At the hybrid DFT (HSE06) level, Ti4Zr2Co5Rh (I4/mmm) shows a density of states within about 0.4 eV of the Fermi energy of 0.562 states/eV per atom.

At the HISS level, CrFe4Rh (F-43m) shows a density of states within about 0.4 eV of the Fermi energy of 0.387 states/eV per atom, an electron spin polarization in an energy window around E_F of -14.43 % and a largest atomic spin magnetic moment of 3.570 μB.

According to hybrid DFT (HSE06), La-site Y in Ca-La-Pd compound Ca3LaPd4 (P4/mmm, No. 123) (substitution level 1/4) has a density of states within about 0.4 eV of the Fermi energy of 0.309 states/eV per atom.

At the DFT (r2SCAN) level, Hf-site Zr in Hf-Au-Cu-Zn compound Hf3AuCu2Zn3 (P31m, No. 157) (substitution level 1/9) shows a density of states within about 0.4 eV of the Fermi energy of 0.546 states/eV per atom.

According to HISS, the Ca-In-Sn compound Ca3In3Sn2 (Cmcm, No. 63) has a density of states within about 0.4 eV of the Fermi energy of 0.393 states/eV per atom.

According to DFT (r2SCAN), the Rh-Cu compound Rh5Cu2 (Immm, No. 71) has a density of states within about 0.4 eV of the Fermi energy of 1.234 states/eV per atom.

At the rev-vdW-DF2 level, Nb-site Ta in Ti-Nb-Mo compound TiNb2Mo3 (P4/mmm, No. 123) (substitution level 1/8) shows a density of states within about 0.4 eV of the Fermi energy of 1.026 states/eV per atom.

According to DFT (r2SCAN), Al-site Zn in Mo-Co-Al compound Mo3Co3Al2 (R32, No. 155) (substitution level 1/8) has a density of states within about 0.4 eV of the Fermi energy of 0.846 states/eV per atom.

At the DFT-PBEsol level, Ta-site Zr (next to 8 Ta) in Ta-Mo compound Ta7Mo5 (Cmmm, No. 65) (substitution level 1/14) shows a density of states within about 0.4 eV of the Fermi energy of 0.856 states/eV per atom.

According to vdW-DF3-opt1, a neutral missing W atom in NbWGeSi3 (P4mm, No. 99) (24-atom host supercell) has a density of states within about 0.4 eV of the Fermi energy of 0.330 states/eV per atom.

According to hybrid DFT (HSE06), Sn-site Bi in scandium iron tin oxide ScFe2SnO6 (R3, No. 146) (substitution level 1/4) has a density of states within about 0.4 eV of the Fermi energy of 0.012 states/eV per atom and a largest atomic spin magnetic moment of 4.119 μB.

At the DFT-PBEsol level, vanadium-site Cr in vanadium ruthenium silicide VRu2Si (P4/mmm, No. 123) (substitution level 1/8) (remark: doubtful) shows a density of states within about 0.4 eV of the Fermi energy of 0.915 states/eV per atom.

According to DFT (r2SCAN), a sheet of NbWTe4 has a density of states within about 0.4 eV of the Fermi energy of 0.514 states/eV per atom.

According to hybrid DFT (HSE06), NpAsS (P4/nmm, No. 129) has a density of states within about 0.4 eV of the Fermi energy of 0.256 states/eV per atom, an electron spin polarization in an energy window around E_F of 54.49 % and a largest atomic spin magnetic moment of 3.519 μB.

At the DFT-PBEsol level, a neutral Pb self-interstitial in lead selenide Pb2Se5 (P1, No. 1) (35-atom host supercell) shows a density of states within about 0.4 eV of the Fermi energy of 0.163 states/eV per atom.

According to DFT (r2SCAN), Ga-site Ge in Mg-Ir-Zn-Ga compound MgIr4Zn2Ga (P4/mmm, No. 123) (substitution level 1/4) has a density of states within about 0.4 eV of the Fermi energy of 0.437 states/eV per atom.

At the DFT (r2SCAN) level, the palladium nickel germanide PdNi7Ge4 (Pm, No. 6) shows a density of states within about 0.4 eV of the Fermi energy of 0.435 states/eV per atom.

According to mBEEF, a neutral missing Al atom in V-Mo-Al compound V6MoAl (Pm-3, No. 200) (32-atom host supercell) has a density of states within about 0.4 eV of the Fermi energy of 1.217 states/eV per atom.

According to DFT (r2SCAN), a neutral missing Cu atom in Hf-Ir-Cu compound HfIrCu4 (F-43m, No. 216) (24-atom host supercell) has a density of states within about 0.4 eV of the Fermi energy of 0.594 states/eV per atom.

At the mBEEF level, W-site Sn in W-Al compound WAl5 (P6322, No. 182) (substitution level 1/8) shows a density of states within about 0.4 eV of the Fermi energy of 0.300 states/eV per atom.

At the DFT (r2SCAN) level, the lanthanum indium germanide La2InGe2 (P4/mbm, No. 127) shows a density of states within about 0.4 eV of the Fermi energy of 0.449 states/eV per atom, a G_Hill of 34.05 GPa, an E_VRH of 86.22 GPa, a C11 of 81.86 GPa, a C12 of 39.88 GPa and a C13 of 52.27 GPa.

According to MVS, the Pt-Pd-Al compound Pt2PdAl (P4/mbm, No. 127) has a density of states within about 0.4 eV of the Fermi energy of 0.532 states/eV per atom.

At the DFT (r2SCAN) level, the Mo-Ni compound MoNi7 (P-6m2, No. 187) shows a density of states within about 0.4 eV of the Fermi energy of 1.381 states/eV per atom.

According to SG4, NbSn4S8Se2 (P-3m1, No. 164) has a density of states within about 0.4 eV of the Fermi energy of 0.186 states/eV per atom.